Task: estimate the r2SCAN+rVV10 result for a single Sb adatom at an A step (with a square microfacet) of Ir(111).
Answer: shortest distance to an Ir atom at the bottom of the step 2.73 Å, Bader net atomic charge at the bottom of the step 0.57 e and Hirshfeld spin moment, absolute value, at the step's foot 0.00 μB